When AlLiIrZr [#216] is calculated with RPA@r2SCAN (remark: doubtful: it includes the strain energy of another functional's geometry), the E_f is -0.73 eV per atom.
We ran RPA@r2SCAN on NaScF4 [#123] and found that its E_f is -3.76 eV per atom.
When Fr4CuBr3 [Cmmm] is calculated with HSE06, the E_f is -1.29 eV per atom.
When SrBaICl3 [#160] is calculated with SevenNet-l3i5 (machine-learned potential), the E_f is -2.38 eV per atom.
We ran MACE-MPA-0 (machine-learned potential) on Sn2Se2S [#6] (remark: doubtful: it includes the strain energy of another functional's geometry) and found that its E_f is -0.35 eV per atom.
We ran MACE-MPA-0 (machine-learned potential) on TaTiN [P31m] and found that its E_f is -1.14 eV per atom.
When MoV2Te6 [#12] is calculated with r2SCAN+rVV10, the E_f is -0.34 eV per atom.
When Ga4CdSb4Te [#160] is calculated with r2SCAN, the E_f is -0.28 eV per atom.
We ran AM05 on ZnAlInO4 [Imma] (remark: doubtful: it includes the strain energy of another functional's geometry) and found that its E_f is -1.97 eV per atom.
When Ga3ZnCa [#119] is calculated with PET-OMat-S (machine-learned potential), the E_f is -0.37 eV per atom.
When ordered Zr0.25Hf0.75N [#139] is calculated with LDA (remark: doubtful: it includes the strain energy of another functional's geometry), the E_f is -2.18 eV per atom.
When AlGa5As4Sb2 [#25] is calculated with PBEsol, the E_f is -0.24 eV per atom.